[DFT (PBEsol)] CuBi (P63/mmc), (11-20) surface, 6.5 Å film: D(E) averaged from about 0.2 eV below to about 0.2 eV above E_F = 0.556 states/eV per atom
[r²SCAN+rVV10] Y2GeI2 (R-3m), atomically thin sheet, 3 layers: CBM depth below vacuum = 4.33 eV
[DFT (r2SCAN)] PdTe2 (Pa-3), (001) surface, 13.5 Å film (remark: doubtful: the k-mesh, or the interpolation on it, may be too coarse): E_vac − E_F = 4.64 eV
[MACE-MPA-0+D3(BJ) (machine-learned potential)] ScCu2AlO4 (C2/m), (010) slab, 6.1 Å film: surface energy per unit area = 1.25 J m⁻²
[revPBE] O1-nickel(IV) oxide (P-3m1), atomically thin sheet, 1 layer: CBM depth below vacuum = 6.74 eV
[HSE06@PBE] hafnium germanate (Cmmm), (100) slab, 6.6 Å film: CBM depth below vacuum = 6.14 eV
[DFT (PBE)] ordered Hf0.25Zr0.75 (P63/mmc), (0001) slab, 5.1 Å film: surface energy per unit area = 1.68 J m⁻²
[PET-OMat-S (machine-learned potential)] Al3As2P (Imm2): maximum phonon frequency at Γ (simulation cell) = 409.3 cm^-1
[DFT (LDA)] Li2ZnSnSe4 (I-4), Bi substituting for Zn, 1 in 4: computed maximum gap around the Fermi energy = 0.879 eV, computed HOMO-LUMO gap = 0.000 eV; vs measured: undoped Li2ZnSnSe4 (monoclinic, Pc): band gap = 2.0 eV
[DFT (LDA)] ScTiH4 (R-3m), neutral Sc-on-Ti antisite, 24-atom cell: D(E) averaged from about 0.4 eV below to about 0.4 eV above E_F = 0.293 states/eV per atom
[PBE+D3] Na2LiSbO4 (P-6m2), under -1% of biaxial strain in the (0001) plane (on the ordered crystal's own axes): computed maximum gap around the Fermi energy = 0.281 eV, computed HOMO-LUMO gap = 0.000 eV
[PBE+D3(BJ)] Bi2Te2S (R3m), atomically thin sheet, 2 layers: average nearest-neighbour interatomic distance = 2.972 Å, separation of the outermost nuclei along the surface normal = 17.08 Å, mean layer spacing = 9.791 Å
[DFT (PBE)] ordered Ge0.25Si0.75 (P2/m), (001) slab, 6.8 Å film, hydrogen-capped: computed band gap E_g = 1.05 eV
[PET-OMat-S (machine-learned potential)] ordered In0.5Ga0.5Sb (Pmn21), (100) slab, 8.9 Å film: surface energy per unit area = 0.38 J m⁻²
[HSEsol] trilithium arsenide (Fm-3m), neutral V_Li center (next to 8 Li), 64-atom cell (remark: doubtful): net spin magnetisation per cell = 1 μ_B
[DFT (PBE)] In3P2As (P3m1), (11-20) slab, 6.3 Å film: CBM depth below vacuum = 4.50 eV
[DFT (LDA)] silver(I) selenide (Cmcm), (100) slab, 6.8 Å film: CBM depth below vacuum = 4.41 eV
[r²SCAN+D3(BJ)-ATM] TaW5Mo2 (Pm), neutral V_W center (next to 1 Mo, 1 Ta and 6 W), 32-atom cell, from the pure elements (remark: doubtful: it includes the strain energy of another functional's geometry): formation energy = 4.27 eV
[SevenNet-0 (machine-learned potential)] YInGeSiO7 (P1): E_form = -2.46 eV atom⁻¹
[SevenNet-l3i5 (machine-learned potential)] Ge5C (P-1), neutral V_Ge center (site 4 of 5), 24-atom cell, Ge-rich: formation energy = 0.74 eV
[PET-MAD-S 1.6 (machine-learned potential)] ordered Hf0.4Zr0.2Ti0.4N (I4/mmm) (remark: without LO-TO splitting): top zone-centre optical mode = 592 cm^-1
[DFT (PBE)] face-centered cubic palladium: direction-averaged Drude plasma frequency = 6.993 eV, orientationally averaged ρλ figure of merit = 4.409 10⁻¹⁶ Ω m²; vs measured: plasma energy = 6.5 eV (crystalline, Drude range up to 0.16 eV, damping 0.16 eV, optical)
[SevenNet-l3i5 (machine-learned potential)] MgZn5O6 (P31m): Hill shear modulus = 40.08 GPa, Hill Young's modulus E_H = 108.8 GPa, maximum phonon frequency at Γ (simulation cell) = 513.9 cm^-1, formation energy referenced to the P63mc phases of ZnO and MgO = -3.868 meV per atom, polycrystalline Poisson's ratio ν (Hill average) = 0.358, longitudinal sound speed in the polycrystalline material = 6.016 km/s
[DFT (PBEsol)] rock-salt SrTe (Fm-3m): a-axis length = 6.606 Å, theoretical density = 4.958 g cm⁻³, average nearest-neighbour interatomic distance = 3.303 Å, minimum interatomic distance = 3.303 Å; vs measured: a = 6.66 Å (cF8), density = 4.83 g/cm³ (rock-salt)
[DFT (PBE)] NbCoNiSi2 (I-4m2): net magnetization = 0.08 μB per atom
[hybrid DFT (HSE06)] berndtite (tin(IV) sulfide) (P-3m1), atomically thin sheet, 2 layers: E_vac − E_VBM = 7.32 eV; vs measured: SnS2 (P-3m1): ionisation energy = 6.44 eV (single crystal, 300 K, slight surface contamination, possible band bending, XPS)
[PET-OMAD-S (machine-learned potential)] hexagonal gallium(III) nitride, (10-10) slab, 11.0 Å film: surface energy per unit area = 1.71 J m⁻²
[optB86b-vdW] 3R-molybdenum(IV) selenide, atomically thin sheet, 2 layers (remark: doubtful): E_vac − E_VBM = 5.15 eV
[hybrid DFT (HSE06)] vacancy-ordered double perovskite Rb2SnBr6 (Fm-3m), K substituting for Rb, 1 in 8: computed HOMO-LUMO gap = 2.367 eV
[PBE+D3(BJ)] HfSnS2Se2 (Pm), sheet, 1 layer: cleaving energy = 0.35 J m⁻²
[DFT (PBE)] HfPtSi2 (Pmc21), (010) slab, 6.8 Å film: E_vac − E_F = 3.39 eV
[optB88-vdW] ordered In0.5Al0.5Sb (P3m1), (11-20) slab, 4.5 Å film: surface energy per unit area = 0.44 J m⁻²